DFT results

r2SCAN predicts that Sr3LaAl3TaO12 (Amm2) has a net moment of 0.05 μB per atom.
r2SCAN predicts that copper iridium oxide (Cu₃Ir₄O₁₂) (No. 204) has a net moment of 0.27 μB per atom.
r²SCAN+U gives cesium nickel plutonium oxide (Cs₂NiPuO₆) (No. 164) a net moment of 0.00 μB per atom.
r2SCAN gives mercury zinc neptunium oxide (HgZn₂NpO₆) (No. 2) a net moment of 0.00 μB per atom.